With r2SCAN, we obtain for O9ScSr3Ta2 (P-3m1) a lattice constant a of 5.717 Å and a unit-cell parameter c of 7.003 Å.
With SevenNet-l3i5 (machine-learned potential), we obtain for Hg at the Al position in AlC2Zr3 MAX phase (1-in-6 replacement) a substitutional energy of 0.36 eV.
With PBEsol+D3, we obtain for Cl at the O position (2-fold site) in Ba3CaGe2O8 (P-3m1) (1-in-16 replacement) (remark: doubtful: it includes the strain energy of another functional's geometry) a substitutional energy of 3.33 eV.
With r2SCAN+rVV10, we obtain for neutral C in an interstitial position in As3Ca2Mg5N2 (I4/mmm) (supercell size: 24 atoms) an electronic DOS in a window of about ±0.4 eV centered on the Fermi energy of 0.022 states/eV per atom.
Calculations on a neutral Ta-on-Pt antisite in TaPt (P4/nmm) (32-atom cell, Pt-rich) with TM (remark: doubtful: it includes the strain energy of another functional's geometry) yield an E_form of 3.25 eV.
With rev-vdW-DF2, we obtain for a sheet of MgWO4 (C2/c) (1 layer) a cleavage energy Ecl of 0.31 J/m^2.
With r2SCAN+rVV10, we obtain for Hf2ZrS2Se4 (P3m1) a lattice constant a of 3.727 Å and a unit-cell parameter c of 18.27 Å.
With HSEsol, we obtain for Cd3Mg2STe4 (Imm2) a calculated Eg^dir of 1.689 eV.
Calculations on a neutral S-site vacancy (site 5 of 7) in S7TaTeW3 (P1) (24-atom supercell, referenced to the pure elements) with r2SCAN (remark: doubtful: it includes the strain energy of another functional's geometry) yield an E_form of 3.31 eV.
Calculations on LaMg2Y2 (Cmcm) with PBEsol yield a ΔHf of -0.07 eV/atom.
Calculations on NbV5W4 (P4/mmm) with PET-OMAD-S (machine-learned potential) yield a ΔHf of -0.06 eV/atom.
With HSE06, we obtain for the (100) surface of Mg4RhNi (I422) (12.4 Å film) a calculated E_gap of 0.00 eV.
Calculations on Sn at the Ga position in Ga4InRhY (P4/mmm) (1-in-16 replacement) with PBEsol yield a substitutional energy of 0.39 eV.
With r2SCAN, we obtain for the (100) surface plane of Fe2Ge2Yb (I4/mmm) (7.7-Å-thick slab) (remark: doubtful: it includes the strain energy of another functional's geometry) a surface formation energy of 1.43 J/m^2.
With PET-OMat-S (machine-learned potential), we obtain for a neutral Hf-on-Ca antisite (site 1 of 2) in Ca2HfZrSb4 (P2/m) (32-atom cell, from the pure elements) an E_form of 1.51 eV.
Calculations on neutral antisite Ti on the Ta sublattice in C5TaTi3W (R3m) (supercell size: 40 atoms) with SOGGA11 yield an electronic DOS in a window of about ±0.4 eV centered on the Fermi energy of 0.294 states/eV per atom.